hafnium telluride (HfTe2) (P-3m1), 2D form, 4L by PBE+D3(BJ) -> work function 4.76 eV
(100) ε-Ag3Sn surface (Pmmn), 12.2 Å slab by PBE+D3 -> work function 4.45 eV
(001) Ag surface, 8.3 Å slab by PBE -> work function 4.17 eV [experiment: work function 4.64 eV (fcc, single crystal, (001) face)]
Au-Cu-Sn-Bi compound AuCuSnBi (P3m1), (11-20) surface, 8.9 Å slab by r2SCAN -> work function 4.47 eV